Simulation summary

According to r2SCAN+U, AcNiRuO6 (P312) has a single-crystal elastic constant C11 of 242 GPa, a single-crystal elastic constant C12 of 125 GPa, a single-crystal elastic constant C13 of 106 GPa, a single-crystal elastic constant C33 of 198 GPa, a single-crystal elastic constant C44 of 55.5 GPa and a single-crystal elastic constant C15 of 25.9 GPa.
At the r2SCAN+rVV10 level, tetragonal CH14CoN11O7 (No. 109) shows an average Co Bader charge of 1.29 e, an average C Bader charge of 1.42 e, an average O Bader charge of -0.64 e, an average N Bader charge of -0.44 e and an average H Bader charge of 0.47 e.
According to HSE06, monoclinic Br1 Cd1 I1 O2 Pb2 (No. 8) has a calculated bandgap energy of 2.98 eV.
At the r²SCAN level, monoclinic Co1 Mg3 Y1 (No. 11) shows a mean atoms-in-molecules (AIM) basin volume for Y of 18.7 Å³, a mean atoms-in-molecules (AIM) basin volume for Mg of 15.2 Å³ and a mean atoms-in-molecules (AIM) basin volume for Co of 42.9 Å³.